Computed values

KB6 (space group Pm-3m), r2SCAN structure
functional: LAK
mean Fermi velocity: 7.48 ×10⁵ m/s

B2 TiRu (space group Pm-3m), r2SCAN structure
functional: DFT (PBEsol)
mean Fermi velocity: 7.19 ×10⁵ m/s

orthorhombic YRuSi (space group Pnma), structure optimized with r2SCAN, axes chosen so that c > a > b
functional: DFT (PBEsol)
mean Fermi velocity: 2.82 ×10⁵ m/s

cubic Li2CdSn (space group Fm-3m), r2SCAN-relaxed structure
functional: r2SCAN meta-GGA
remark: the lattice has imaginary phonons at 295 K in one or more functionals
mean Fermi velocity: 10.8 ×10⁵ m/s

tetragonal YNiB4 (space group I4/mmm), r2SCAN-relaxed structure
functional: r2SCAN + SOC
mean Fermi velocity: 3.48 ×10⁵ m/s

cubic Na2CdPb (space group F-43m), r2SCAN-relaxed structure
functional: r2SCAN + SOC
mean Fermi velocity: 7.70 ×10⁵ m/s

tetragonal SrRu2P2 (space group I4/mmm), r2SCAN-relaxed structure
functional: LAK
mean Fermi velocity: 6.03 ×10⁵ m/s

hexagonal Zr2NiP2 (space group P63/mmc), r2SCAN-relaxed structure
functional: HSE06 hybrid DFT
mean Fermi velocity: 6.23 ×10⁵ m/s

tetragonal TaMoN (space group P4/nmm), r2SCAN-relaxed structure
functional: r2SCAN meta-GGA
remark: the lattice has imaginary phonons at 295 K in one or more functionals
mean Fermi velocity: 8.17 ×10⁵ m/s

Rb3Au7 (space group Cmmm), r2SCAN structure, axes a < c < b
functional: r2SCAN + SOC
mean Fermi velocity: 7.51 ×10⁵ m/s

MAX-phase V2GaC, r2SCAN-relaxed structure
functional: LAK
mean Fermi velocity: 3.96 ×10⁵ m/s

rhombohedral LiSnS2 (space group R-3m), r2SCAN-relaxed structure
functional: LAK
remark: the lattice has imaginary phonons at 295 K in one or more functionals
mean Fermi velocity: 4.97 ×10⁵ m/s

monoclinic Sc3NiSi3 (space group C2/m), structure optimized with r2SCAN, axes chosen so that c > a > b
functional: DFT (PBEsol)
mean Fermi velocity: 2.83 ×10⁵ m/s

orthorhombic KAu3Sn3 (space group Pmmn), r2SCAN-relaxed structure, a < b < c
functional: HSE06 hybrid DFT
mean Fermi velocity: 8.39 ×10⁵ m/s

Lu5Ni2In4 (space group Pbam), r2SCAN structure, axes c < a < b
functional: r2SCAN + SOC
mean Fermi velocity: 4.45 ×10⁵ m/s

CaCu5-type LaCu5, r2SCAN-relaxed structure
functional: DFT (PBEsol)
mean Fermi velocity: 5.06 ×10⁵ m/s